At the ωB97M-V//ωB97X-D3(BJ) level, the gas-phase dissociation HfEtCl2 → HfEtCl + Cl (remark: not checked against measurements; the spin-orbit correction may lower a closed shell slightly too much) shows a bond dissociation energy at 0 K of 5.14 eV.